Calculated properties

Task: estimate the DFT-HSE06 result for interstitial Cl in ScAl7N8 [Cm] (an ordered alloy) (remark: a lower state may be missing; not converged with the cell's size; the host's gap may be too narrow; the guest may have taken a host atom's site; this method missed its lab check).
Answer: transition level above valence band (+2/+1) 1.13 eV and transition level below conduction band (+2/+1) 4.22 eV

Task: estimate the DFT-r2SCAN result for a substitutional iridium atom in diamond-cubic Ge (minimum-energy configuration at every charge state).
Answer: transition level above valence band (+1/0) 0.26 eV, pressure coefficient of the transition level's height above the valence band (+1/0) 0 meV/GPa and pressure coefficient of the transition level's depth below the conduction band (+1/0) 47 meV/GPa

Task: estimate the DFT-HSE06 result for niobium at the cadmium position in Mg3CdTe4 [P-43m, cubic] (atomically ordered alloy) (remark: spin-orbit coupling matters here, and is left out; less sure for a partly filled d or f shell; a charge may not be stable; the host's gap may be too narrow).
Answer: transition level above valence band (+2/+1) 0.20 eV and transition level below conduction band (+2/+1) 2.56 eV

Task: estimate the r²SCAN with HSE06 band edges result for rhodium at the tantalum position in Ta3N5 [Cmcm, orthorhombic] (Wyckoff position 8f, coordinated by 6 N at 2.09 Å on average) (remark: less sure for a partly filled d or f shell; a charge may not be stable; an unsure finite-size correction).
Answer: transition level above valence band (+6/+5) 0.03 eV and transition level below conduction band (+6/+5) 2.25 eV

Q: What does DFT-HSE06 give for arsenic at the zinc position in Zn4SeS3 [P-43m, cubic] (atomically ordered alloy) (remark: the host's gap may be too narrow)?
A: The transition level above valence band (+1/0) is 1.88 eV, the transition level below conduction band (+1/0) is 1.15 eV, the transition level above valence band (0/-1) is 2.46 eV and the transition level below conduction band (0/-1) is 0.58 eV.

Q: What does rev-vdW-DF2 give for I adsorbed on free-standing single-layer 2H-MoTe2 (remark: such values missed their lab check)?
A: The transition level above valence band (+1/0) is -0.01 eV, the transition level below conduction band (+1/0) is 1.12 eV, the transition level relative to the vacuum level (+1/0) is -5.09 eV, the transition level above valence band (0/-1) is 0.51 eV, the transition level below conduction band (0/-1) is 0.60 eV and the transition level relative to the vacuum level (0/-1) is -4.57 eV.

Task: estimate the DFT-r2SCAN result for the aluminum-tellurium pair (Al_Si–Te_Si) in Si-I (total spin moment of 0 μB in the +1 charge state and 1 μB in the 0 charge state) (remark: depends on the cell's size; this method missed its lab check).
Answer: transition level above valence band (+1/0) 0.72 eV and transition level below conduction band (+1/0) 0.05 eV

Task: estimate the DFT-HSE06 result for the hafnium-vacancy pair (Hf_Ga–v_O) in monoclinic Ga2O3 (Ga site: 6-fold O coordination, mean distance 2.00 Å, O site: 3-fold Ga coordination, mean distance 1.87 Å, net moment 1 μB (q = +2) and 0 μB (q = +1), metastable geometry for q = +2) (remark: one charge is never the lowest (negative U); the pair isn't bound at some charges).
Answer: transition level above valence band (+2/+1) 1.51 eV and transition level below conduction band (+2/+1) 2.70 eV

Task: estimate the G₀W₀@r²SCAN + r²SCAN relaxation energies result for palladium at the barium position in tetragonal BaTiO3 (remark: the perfect host is probably unstable at 0 K; less sure for a partly filled d or f shell; the host's gap is unsure; not converged with the cell's size; not checked against measurements).
Answer: transition level above valence band (+2/+1) 0.52 eV and transition level above valence band (+1/0) 0.77 eV

Task: estimate the DFT-HSE06 result for the tin-lithium pair (Sn_Hf–Li_i) in monoclinic HfO2 [P21/c, monoclinic] (total spin moment of 0 μB in the +1 charge state and 1 μB in the 0 charge state) (remark: one charge is never the lowest (negative U)).
Answer: transition level above valence band (+1/0) 4.56 eV and transition level below conduction band (+1/0) 1.16 eV

Q: What does DFT-HSE06 give for interstitial P in rhombohedral Sb2Te3 [R-3m] (remark: an unsure finite-size correction; a lower state may be missing; spin-orbit coupling matters here, and is left out; a charge may not be stable; this method missed its lab check)?
A: The transition level above valence band (+1/0) is 0.00 eV and the transition level below conduction band (+1/0) is 0.47 eV.

Q: What does r²SCAN with HSE06 band edges give for interstitial palladium in HfZrO4 [P-1, triclinic] (atomically ordered alloy) (remark: a lower state may be missing; less sure for a partly filled d or f shell; a charge may not be stable; the host's gap may be too narrow)?
A: The transition level above valence band (+2/+1) is 2.99 eV, the transition level below conduction band (+2/+1) is 2.39 eV, the transition level above valence band (+1/0) is 3.01 eV and the transition level below conduction band (+1/0) is 2.37 eV.

Task: estimate the HSE06 on r²SCAN geometries result for an Al atom inserted into amorphous Hf2Si2O5N2 (averaged over the lowest-energy site in each cell) (remark: not checked against measurements; a learned potential made the glass; charge or spin leaves the guest in some cells; a charge between them is left out, as it didn't stay on the guest).
Answer: transition level above valence band (+3/+1) 2.69 eV

Q: What does DD-RSH-CAM give for manganese at the aluminum position in GaAl7N8 [Cm, monoclinic] (atomically ordered alloy, substitution at the 4b Wyckoff site, 4 neighbouring N atoms, average site–N distance 1.89 Å) (remark: less sure for a partly filled d or f shell; this method missed its lab check)?
A: The transition level above valence band (+2/+1) is 0.51 eV, the transition level below conduction band (+2/+1) is 5.48 eV, the transition level above valence band (+1/0) is 1.15 eV, the transition level below conduction band (+1/0) is 4.83 eV, the transition level above valence band (0/-1) is 2.32 eV and the transition level below conduction band (0/-1) is 3.66 eV.

Q: What does DFT-HSE06 give for the carbon-hydrogen pair (C_O–H_i) in α-Al2O3 [R-3c, rhombohedral] (total spin moment of 1 μB in the -2 charge state and 0 μB in the -3 charge state) (remark: one charge is never the lowest (negative U); the pair isn't bound at some charges)?
A: The transition level above valence band (-2/-3) is 5.38 eV and the transition level below conduction band (-2/-3) is 2.74 eV.

Q: What does DFT-r2SCAN give for tantalum at the gallium position in CuAu-I ordered InGaAs2 (total spin moment of 0 μB in the +2 charge state and 1 μB in the +1 charge state) (remark: this method missed its lab check)?
A: The transition level above valence band (+2/+1) is 0.02 eV and the transition level below conduction band (+2/+1) is 0.28 eV.

Task: estimate the DFT-r2SCAN result for the aluminum-fluorine pair (Al_Si–F_O) in Si2N2O [Cmc21, orthorhombic] (minimum-energy configuration at every charge state) (remark: the pair may not be bound; not checked against measurements).
Answer: transition level above valence band (0/-2) 4.17 eV, pressure coefficient of the transition level's height above the valence band (0/-2) 8 meV/GPa and pressure coefficient of the transition level's depth below the conduction band (0/-2) 58 meV/GPa

Q: What does DD-r²SCAN give for the nitrogen-silicon pair (N_O–Si_Al) in rhombohedral perovskite LaAlO3 (minimum-energy configuration at every charge state) (remark: not checked against measurements)?
A: The transition level above valence band (+1/0) is 2.28 eV.

Q: What does DD-r²SCAN give for Ge on Al's site next to a vacancy of N in wurtzite AlN [P63mc] (net spin 1 μB at charge -1 and 0 μB at charge -2, in a metastable form at charge -2) (remark: one charge is never the lowest (negative U))?
A: The transition level above valence band (-1/-2) is 5.84 eV and the transition level below conduction band (-1/-2) is 0.81 eV.

Task: estimate the HISS result for P on Si's site next to interstitial H in alpha-quartz SiO2 [P3221] (net spin 1 μB at charge +1 and 0 μB at charge 0, in a metastable form at charge +1) (remark: one charge is never the lowest (negative U); this method missed its lab check).
Answer: transition level above valence band (+1/0) 3.30 eV and transition level below conduction band (+1/0) 5.67 eV

Q: What does DFT-HSE06 give for the phosphorus-phosphorus pair (P_Si–P_Si) in beta-Si3N4 (total spin moment of 0 μB in the +2 charge state and 1 μB in the +1 charge state) (remark: one charge is never the lowest (negative U); the pair isn't bound at some charges)?
A: The transition level above valence band (+2/+1) is 3.52 eV and the transition level below conduction band (+2/+1) is 2.25 eV.

Task: estimate the DFT-r2SCAN result for the lithium-zinc pair (Li_Ga–Zn_Ga) in α-GaN (total spin moment of 2 μB in the +1 charge state and 1 μB in the 0 charge state) (remark: the spin is unsure; this method missed its lab check).
Answer: transition level above valence band (+1/0) 0.07 eV and transition level below conduction band (+1/0) 2.30 eV

Q: What does DD-r²SCAN give for rhenium at the silicon position in 4H-SiC (minimum-energy configuration at every charge state) (remark: not checked against measurements)?
A: The transition level above valence band (0/-1) is 2.77 eV, the pressure coefficient of the transition level's height above the valence band (0/-1) is 5 meV/GPa and the pressure coefficient of the transition level's depth below the conduction band (0/-1) is -2 meV/GPa.

Q: What does DFT-HSE06 give for interstitial hydrogen in sphalerite ZnTe (total spin moment of 0 μB in the +1 charge state and 1 μB in the 0 charge state) (remark: one charge is never the lowest (negative U))?
A: The transition level above valence band (+1/0) is 1.60 eV and the transition level below conduction band (+1/0) is 0.64 eV.

Task: estimate the DD-RSH-CAM result for interstitial gold in cubic AlP (remark: a lower state may be missing; spin-orbit coupling matters here, and is left out; less sure for a partly filled d or f shell; a charge may not be stable; this method missed its lab check).
Answer: transition level above valence band (+1/0) 2.19 eV, transition level below conduction band (+1/0) 0.29 eV, transition level above valence band (0/-1) 2.31 eV and transition level below conduction band (0/-1) 0.18 eV

Task: estimate the HISS result for a missing antimony atom in cubic GaSb (total spin moment of 1 μB in the 0 charge state and 0 μB in the -1 charge state) (remark: one charge is never the lowest (negative U); the same atoms are lower as another defect; this method missed its lab check).
Answer: transition level above valence band (0/-1) 0.64 eV and transition level below conduction band (0/-1) 0.44 eV

Task: estimate the DD-RSH-CAM result for interstitial tungsten in zinc-blende ZnS [F-43m, cubic] (remark: a lower state may be missing; spin-orbit coupling matters here, and is left out; less sure for a partly filled d or f shell; this method missed its lab check).
Answer: transition level above valence band (0/-1) 3.88 eV and transition level below conduction band (0/-1) 0.21 eV

Q: What does DD-RSH-CAM give for vanadium (V, which isn't a vacancy) on Y's site in rhombohedral YOF [R-3m] (remark: less sure for a partly filled d or f shell; the host's gap may be too wide; this method missed its lab check)?
A: The transition level above valence band (+2/+1) is 2.84 eV, the transition level below conduction band (+2/+1) is 5.69 eV, the transition level above valence band (+1/0) is 3.74 eV, the transition level below conduction band (+1/0) is 4.79 eV, the transition level above valence band (0/-1) is 5.78 eV and the transition level below conduction band (0/-1) is 2.74 eV.

Q: What does G₀W₀@r²SCAN + r²SCAN relaxation energies give for arsenic at the indium position in InAlP2 [P-4m2, tetragonal] (remark: a charge may not be stable; not converged with the cell's size; not checked against measurements)?
A: The transition level above valence band (0/-1) is 2.28 eV and the transition level above valence band (-1/-2) is 2.39 eV.

Task: estimate the G₀W₀@r²SCAN + r²SCAN relaxation energies result for lead at the magnesium position in rutile MgF2 (remark: spin-orbit coupling matters here, and is left out; an unsure finite-size correction; the host's gap may be too narrow; not converged with the cell's size; not checked against measurements).
Answer: transition level above valence band (+2/+1) 3.62 eV

Q: What does r²SCAN with HSE06 band edges + a polaron self-interaction correction give for Na on Al's site in GaAl3P4 [P-43m] (an ordered alloy) (remark: may be too deep)?
A: The transition level above valence band (-1/-2) is 1.24 eV and the transition level below conduction band (-1/-2) is 1.06 eV.

Q: What does DFT-r2SCAN give for Sc on B's site in cubic BAs [F-43m] (in its lowest form at each charge) (remark: one charge would lose its carrier to a band; not checked against measurements)?
A: The transition level above valence band (+1/0) is -0.08 eV, the pressure coefficient of the transition level's height above the valence band (+1/0) is -10 meV/GPa and the pressure coefficient of the transition level's depth below the conduction band (+1/0) is 3 meV/GPa.